Calculated properties

r²SCAN+rVV10 run on surface of dried amorphous SiO2, with exposed Si atoms under strain and 1.4 free OH per square nanometre, C atom (bonded to 3 H and Si; C-Si 1.87 Å; one of 5 alike) of intact adsorbed SiMe3(NHSiMe3), adsorbed at a surface density of 0.69 × 10¹⁴ per cm² (remark: one small patch, and a learned potential made the glass; the surface is metastable, as it has a lower form) finished: C–H bond length = 1.09 angstrom, vertical distance above the highest heavy atom of the adsorbate-free surface = 2.0 angstrom
r²SCAN+rVV10 run on Ru(0001)-(1×1)-H with H in all fcc hollows, C atom (in CH4, which has no bond to the surface; bonded to 4 H) of reacted CH3 (turned into CH4 (with H from the slab, with no bond to the surface)), adsorbed at a surface density of 0.99 × 10¹⁴ per cm² (remark: other products may be lower) finished: C–H bond length = 1.09 angstrom, vertical distance above the highest heavy atom of the adsorbate-free surface = 3.6 angstrom